First-principles data

| formula | theory | remark | valence band offset of InSe with respect to TiNBr [eV] |
|---|---|---|---|
| TiNBr/InSe van der Waals heterostructure | r2SCAN+rVV10 with HSE06 band edges | this method failed a lab check: barrier for holes | 0.471 |